We ran DFT (PBEsol) on the (110) face of orthorhombic AuPd4W (space group Pmmm) (9.1 Å thick film) and found that its vacuum work function is 5.15 eV. When the (100) face of tetragonal Fe2YGe2 (space group I4/mmm) (7.9 Å thick film) is calculated with r2SCAN meta-GGA (remark: doubtful), the vacuum work function is 4.19 eV. When the (110) face of tetragonal ZrY2As3 (space group I4/mmm) (8.4 Å thick film) is calculated with r2SCAN meta-GGA, the vacuum work function is 3.47 eV. When the (010) face of monoclinic BiY3Te2 (space group C2/m) (13.0 Å thick film) is calculated with HSE06 hybrid DFT, the vacuum work function is 2.88 eV. When the (110) surface of HfZrMoZn (space group F-43m) (9.3 Å film) is calculated with optB86b-vdW, the vacuum work function is 4.33 eV. We ran r2SCAN+rVV10 on the (10-10) surface of SrAu6Si (space group R-3m) (3.9 Å film) and found that its vacuum work function is 4.19 eV. We ran DFT (PBEsol) on the (110) face of tetragonal InRh5Ta4 (space group P4/mmm) (6.1 Å thick film) and found that its vacuum work function is 4.55 eV. We ran vdW-DF-C09 on the (100) face of tetragonal IrHfCa (space group P4/nmm) (11.2 Å thick film) and found that its vacuum work function is 2.69 eV. When the (11-20) face of trigonal ZnSrLiF6 (space group P312) (5.1 Å thick film) is calculated with r2SCAN meta-GGA, the vacuum work function is 8.83 eV. When a (100) film of HfMn2P2 (about 8 Å thick (on the ordered crystal's own axes), with Re for the outermost Mn) is calculated with HISS, the vacuum work function is 4.86 eV. We ran r2SCAN meta-GGA on a (010) film of Zr2ZnAl (about 8 Å thick (on the ordered crystal's own axes), with Mg for the outermost Al) and found that its vacuum work function is 3.33 eV. We ran r2SCAN meta-GGA on the (001) face of orthorhombic V2TaGe6 (space group C222) (6.6 Å thick film) and found that its vacuum work function is 4.41 eV. We ran HISS on the (0001) face of rhombohedral W2Ta5 (space group R-3m) (19.5 Å thick film) and found that its vacuum work function is 3.72 eV. We ran r2SCAN meta-GGA on the (100) face of tetragonal Ga3Co4V (space group I4/mmm) (6.0 Å thick film) (remark: doubtful) and found that its vacuum work function is 4.78 eV. We ran r2SCAN meta-GGA on the (010) surface of MnIr5 (space group Cmmm) (22.7 Å film) (remark: doubtful) and found that its vacuum work function is 5.32 eV. When the (10-10) face of hexagonal Rh3MgCa2 (space group P63/mmc) (14.2 Å thick film) is calculated with vdW-DF3-opt1, the vacuum work function is 3.20 eV. We ran PBEsol+SOC on the (100) face of tetragonal Ni2CeP2 (space group I4/mmm) (5.8 Å thick film) and found that its vacuum work function is 3.77 eV. When the (11-20) face of hexagonal ZrSc3 (space group P-6m2) (6.5 Å thick film) is calculated with DFT (PBEsol), the vacuum work function is 3.12 eV. When the (101) face of tetragonal MoGeSi (space group P4/nmm) (12.4 Å thick film) is calculated with DFT (PBEsol), the vacuum work function is 4.91 eV. We ran r2SCAN meta-GGA on the (010) face of monoclinic PdLa2Ge2 (space group C2/m) (8.8 Å thick film) and found that its vacuum work function is 3.10 eV. When the (110) surface of RuNi2Cu2Al5 (space group P4/mmm) (4.2 Å film) is calculated with r2SCAN meta-GGA, the vacuum work function is 4.72 eV. We ran HISS on the (100) face of tetragonal TiZr2Si2 (space group P4/mbm) (13.6 Å thick film) and found that its vacuum work function is 3.44 eV. When the (10-10) face of hexagonal ZrSc2O (space group P63/mmc) (10.9 Å thick film) is calculated with vdW-DF3-opt1, the vacuum work function is 3.17 eV. When the (10-10) face of hexagonal Au5Ta (space group P-62m) (4.3 Å thick film) is calculated with r2SCAN meta-GGA, the vacuum work function is 5.17 eV.